Calculated properties

* amorphous Al2O3 with 7.2 OH per nm², bis(ethylbenzene)molybdenum adsorbed on a full inhibitor layer of aniline (bound by aniline + OH* → C6H6N* + H2O; 4.5 per nm²), less one molecule per cell,, 1.11 nm² cell, gas at 10 Pa: transition-state theory on optB88-vdW//r2SCAN+rVV10 (remark: not checked against measurements; one patch of a glass that a learned potential made; the slab has a lower form; with estimated vibrations) log10 of the equilibrium fractional coverage by the intact molecule, ignoring reactions (250 °C) -4.2
* a-InGaZnO₄ (low density, 5.24 g/cc), O atom (bonded to 1 In, 1 Ga and 2 Zn; 2.89 Å from the defect) at interstitial H (charge -1; as a hydroxyl; nearest metals Zn at 2.7 Å, In at 2.7 Å, Ga at 3.0 Å, Ga at 3.1 Å and In at 3.2 Å): r2SCAN (remark: such values missed their lab check; a learned potential made the glass; metals trap two of the electrons, and in HSE06 such forms are almost never as stable as charge +1; includes a lasting rearrangement of the glass) quadrupole coupling C_Q of ¹⁷O -3.00 MHz, field-gradient asymmetry η 0.46